{"compound": "orthorhombic Zr2Ir3Si5", "space_group": "Ibam", "method": "r2SCAN meta-GGA", "energy of formation [eV per atom]": -0.91}
{"compound": "monoclinic Cs2Cu(CO3)2", "space_group": "C2/m", "method": "r2SCAN meta-GGA", "energy of formation [eV per atom]": -1.59}
{"compound": "K2V2O5", "space_group": "C2/m", "method": "r²SCAN+U", "energy of formation [eV per atom]": -2.41}
{"compound": "tetragonal Tm2Os3Ga10", "space_group": "P4/mbm", "method": "r2SCAN meta-GGA", "energy of formation [eV per atom]": -0.49}